Simulation summary

the gas-phase addition CrO2Cl2 + NH3 → Cr(NH2O)(OH)Cl2 by ωB97X-D3(BJ) → Hirshfeld charge of Cr in the first reactant 0.70 e, H–N interatomic distance for the bond undergoing reaction in the second reactant 1.01 Å, Mayer bond order of the reacting H-N bond in the second reactant 1.00